First-principles data

formula  case  theory  remark  area share of the (111) faces [%]  area share of the (100) faces [%]  area share of the (010) faces [%]  area share of the (001) faces [%]  area share of the (110) faces [%]  area share of the (011) faces [%]
Wulff shape of polar orthorhombic (Pca21) ZrO2  polar axis c, with water at a chemical potential of -1.5 eV from a free molecule's energy at 0 K, built from the faces (001), (010), (011), (100), (101), (110), (111)  r2SCAN+rVV10  not checked against measurements  53  11  5  8  13  5